DFT results

When AuAg (P$\bar{3}$m1) is calculated with r²SCAN, the a is 2.892 Å, the c is 9.637 Å, the theoretical density is 14.51 g/cm³ and the average nearest-neighbor distance is 2.891 Å.
When Zr$_3$Mg (Pmmm) (constrained to the Zr$_3$Zn lattice) is calculated with r²SCAN (remark: doubtful), the mean Fermi speed is 3.126 10⁵ m/s.
When Mg$_3$NBi (Pm$\bar{3}$m) is calculated with PBEsol+D3(BJ), the calculated band-gap energy is 0.66 eV.
When MgZn2In2Se6 (P1) (-1% biaxial strain in the (100) plane) is calculated with GGA-PBEsol, the softest optical mode frequency at q = 0 (negative if unstable) is 42.65 1/cm.